We ran PET-OMat-S (machine-learned potential) on a neutral Al vacancy in Zr2AlC MAX phase (P63/mmc) (32-atom cell, from the pure elements) and found that its formation energy is 2.29 eV.

When neutral Cu on the P site in SrCuP (P63/mmc) (24-atom cell, μ_i = μ_i(pure element)) is calculated with PBE (remark: doubtful: it includes the strain energy of another functional's geometry), the formation energy is 3.05 eV.

When a neutral Al vacancy (site 4 of 4) in Al4AsSb3 (Cm) (32-atom cell, from the pure elements) is calculated with PBEsol, the formation energy is 2.42 eV.

When a neutral Ir vacancy defect in IrPdGe (P4/nmm) (24-atom cell, μ_i = μ_i(pure element)) is calculated with PBEsol (remark: doubtful: the cell's symmetry or starting geometry may have kept it from a lower structure), the formation energy is 0.51 eV.